DFT results

niobium subnitride (P-31m), chlorine diffusing interstitially, at rest Cl takes a site of N and pushes that atom out, at the highest saddle for diffusion within the (001) plane, Cl next to 6 Nb and 4 N by DFT (r2SCAN) => nearest Cl–Nb separation 2.29 Å, nearest Cl–N separation 2.73 Å, Cl offset from the nearest ideal Nb position 1.66 Å, Cl jump distance 1.24 Å